First-principles data

r2SCAN+SOC predicts that Ag2CdPd4Zn [P4/mmm, tetragonal] has a DOS within ~0.2 eV of EF of 0.243 states/eV per atom.
GW (G0W0@r2SCAN) predicts that C12H24N2S2 [P-1, triclinic] has a computed minimum direct band gap of 4.673 eV.
r2SCAN gives NiSi4Ta2Ti [Pmm2, orthorhombic] (remark: doubtful: it relaxed to a cell whose proportions differ from the given one's by over 8%) a computed band gap of 0.00 eV.
optPBE-vdW predicts that Pt8Ag [I4/mmm] has an E_f of 0.04 eV atom⁻¹.
PBEsol gives Ru6Ta5W [Immm, orthorhombic] a θD from the mean sound velocity of 364.9 K.
rSCAN predicts that Ca2Cl2OS [C2, monoclinic] (remark: doubtful: it includes the strain energy of another functional's geometry) has an E_f of -2.30 eV atom⁻¹.
GAM predicts that Co2Ni3Pt2 [R3m, rhombohedral] has a computed band gap of 0.00 eV.
r2SCAN predicts that Al2Hf2Ni3Pd [P3m1, trigonal] (uniaxially strained by -0.5% along [11-20]) has a DOS within ~0.2 eV of EF of 0.562 states/eV per atom, an E_strained − E_unstrained of 0.214 meV atom⁻¹ and a uniaxial stress (tension positive) of -0.901 GPa.